DFT results

TM run on BaSrNiVO₆ (space group F4̄3m) finished: net magnetization = 0.10 μB/atom